Simulation summary

AgLiTaNbO6 (space group R3, #146)
functional: DFT (LDA)
electron effective mass m*: 1.13 m₀

RbTlBi2O4 (space group C2)
functional: PBE+D3(BJ)
remark: doubtful: the k-points may have missed a band edge, or a crossing of bands
electron effective mass m*: 0.61 m₀

SnSi4C5 (space group I-4m2), +2.25% shear strain between [110] and [001]
functional: DFT-PBE
electron effective mass m*: 0.30 m₀

Ge2Bi2SeTe4 (space group Cm, #8), +3% biaxial strain in (001), no Poisson relaxation
functional: DFT-r2SCAN
remark: doubtful: the k-points may have missed a band edge, or a crossing of bands
electron effective mass m*: 0.19 m₀

CuAu-ordered GaAlAs2 (space group P-4m2), -1.5% biaxial strain in the (001) plane, other dimensions held
functional: DFT-PBE
remark: doubtful
electron effective mass m*: 0.08 m₀

RbBiO2 (space group R-3m, #166)
functional: PBE+D3(BJ)
electron effective mass m*: 0.32 m₀

pyrochlore Y2Ge2O7 (space group Fd-3m, #227)
functional: LAK
electron effective mass m*: 0.35 m₀

La3YO6 (space group P3m1)
functional: DFT-PBE
remark: doubtful
electron effective mass m*: 1.68 m₀